Calculated properties

1. amorphous Al₂O₃ with 7.2 OH groups/nm², surface Al atom (bonded to 5 O, and to N of the adsorbate; 1.8 Å below the adsorbate-free surface's top heavy atom) beside intact adsorbed SiH2(NMe2)2, surface coverage 0.90 nm⁻²: r2SCAN+rVV10 (remark: one small patch, and a learned potential made the glass; the surface is metastable, as it has a lower form) shortest bond length Al-O 1.83 Å, longest bond length Al-O 2.22 Å, bond length Al-N (to the adsorbate) 2.08 Å